Computed values

With transition-state theory on r²SCAN+rVV10, we obtain for the reaction Mo(CO)6 → Mo(CO)5* + CO on chlorinated m-HfO2(-111) (2.3 terminal Cl/nm², 6.9 bridging Cl/nm²) (1.31 nm² periodic slab, gas held at 10 Pa) (remark: this method missed its lab check on sticking probabilities; includes the strain of a crowded layer) a log10 of the net rate per site in s⁻¹ at 150 °C, ignoring competing reactions of -11.6, a log10 of the net rate per site in s⁻¹ at 250 °C, ignoring competing reactions of -9.2, a log10 of the net rate per site in s⁻¹ at 350 °C, ignoring competing reactions of -7.5 and a log10 of the net rate per site in s⁻¹ at 450 °C, ignoring competing reactions of -6.2.
With optB88-vdW//r²SCAN+rVV10, we obtain for the reaction Mo(cht)(CO)3 → C10H7MoO3* + H* (by C-H scission, on the surface's metal atoms; Mo(cht)(CO)3 = tricarbonyl(cycloheptatriene)molybdenum) at a full inhibitor layer of 3-hexyne (bound by hexyne → C6H9* + ½ H2; 2.8 per nm²), less one molecule per cell, on clean (100) surface of TiN (in-plane cell area 1.78 nm²) (remark: not checked against measurements; from a constrained structure, not a true saddle; other bonds change too) an ETS relative to the separated reactants of 0.33 eV and a change in transition-state energy on inhibition, inhibited minus uninhibited, most favourable site on each surface of 0.78 eV.
With transition-state theory on optB88-vdW//r²SCAN+rVV10, we obtain for the reaction [C4H6O2]H* + RuO4 → [C4H6O2]ORuO2(OH)* at a full inhibitor layer of butanoic acid (bound by nPrCOOH → C4H7O2* + ½ H2; 6.3 per nm²) on bare Ru(0001) (1.57 nm² cell, gas at 10 Pa) (remark: not checked against measurements; an unconfirmed saddle; the adsorbed precursor is ionized, so this holds only at about one per cell; with estimated vibrations) an Arrhenius activation energy for reaction from the adsorbed state (250 °C) of 1.35 eV and a decadic logarithm of the rate coefficient in s⁻¹ for reaction out of the adsorbed state at 250 °C of -2.1.
With r²SCAN+rVV10, we obtain for H2O adsorbed on a full inhibitor layer of 1,3-dimethylimidazol-2-ylidene (bound by IMe → C5H7N2* + ½ H2; 3.4 per nm²) on clean (110) facet of W (in-plane cell area 1.48 nm²) a difference in cell dipole moment, after minus before adsorption (positive if its positive end points outward) of -0.13 e Å, an adsorbate-induced work function shift of 0.15 eV, a shift in the adsorption energy due to zero-point vibrations of 0.06 eV and an adsorption entropy ΔS_ads at 250 °C and 1 bar, harmonic approximation of -124 J/(mol K).